Simulation summary

compound; system; method; remark; mean static dielectric constant at fixed strain; static κ normal to the film at fixed strain, fourfold axis about 55° off the film normal; lowest principal low-frequency permittivity at constant strain, electronic plus ionic; intermediate principal static dielectric constant (strain-clamped); largest principal low-frequency dielectric constant, clamped (fixed strain)
tetragonal (P42/nmc) HfO2 with Al on 6.25% of the cation sites and compensating vacancies on 1.56% of the O sites; clamped to the polar phase's (111) plane at -3% biaxial strain, in its own lowest orientation, one quasi-random Hf30Al2O63 cell; DFT-LDA; "the same calculation in r2SCAN+rVV10 missed its lab check; the tetragonal cell is distorted, and is tetragonal only on average"; 21.9; 22.3; 17.1; 22.4; 26.2